Crystal; Symmetry; Case; Method; Result; experiment
L10 PtV; -; +4.5% biaxial strain in the (100) plane, other dimensions held; PBEsol+SOC; "DOS within ~0.2 eV of E_F 0.870 states/eV per atom; mean Fermi speed 3.825 10⁵ m/s"; -
GaNb2C MAX phase; -; +2.4% biaxial strain in the (11-20) plane, other dimensions held; r2SCAN+D3(BJ)-ATM; "DOS within ~0.2 eV of E_F 0.438 states/eV per atom; elastic strain energy 22.12 meV/atom; mean in-plane stress (negative in compression) 9.713 GPa"; -
Zr3Mg5; I4/mmm, no. 139; -; AM05; DOS within ~0.2 eV of E_F 1.086 states/eV per atom; -
IrTiGe; P-6m2, no. 187; +1.5% uniaxial strain along [0001]; r2SCAN; "DOS within ~0.2 eV of E_F 0.709 states/eV per atom; mean Fermi speed 3.954 10⁵ m/s; elastic strain energy 3.470 meV/atom; uniaxial stress (tension positive) 4.615 GPa"; -
Al2PtRh; Fm-3m, no. 225; -; WC; "DOS within ~0.2 eV of E_F 0.636 states/eV per atom; mean Fermi speed 4.891 10⁵ m/s"; -
GaTaY; P4/nmm, no. 129; -; r2SCAN+rVV10; DOS within ~0.2 eV of E_F 0.492 states/eV per atom; -
Pt; Fm-3m; +0.75% biaxial strain in the (111) plane; PBEsol; "DOS within ~0.2 eV of E_F 1.791 states/eV per atom; mean Fermi speed 4.288 10⁵ m/s; polarization-averaged intraband plasma energy 8.885 eV; basal-plane Drude plasma energy ħω_p 8.794 eV; free-carrier plasma energy in the c direction 9.064 eV; (ρλ)_avg over directions 3.495 10⁻¹⁶ Ω m²"; unstrained Pt (Fm-3m): plasma energy = 5.1 eV, plasma energy = 6.6 eV (300 K, infrared Drude fit)
Sc2GeS; R-3m, no. 166; -; r2SCAN; "DOS within ~0.2 eV of E_F 0.223 states/eV per atom; mean Fermi speed 5.170 10⁵ m/s"; -